DFT results

rev-vdW-DF2 run on isolated H adatom on the bare GaN(101̄0) surface (remark: the same calculation in r2SCAN+rVV10 missed its lab check on barriers; the saddle lies beneath the surface) finished: surface migration energy by the hopping mechanism, second easiest direction = 2.160 eV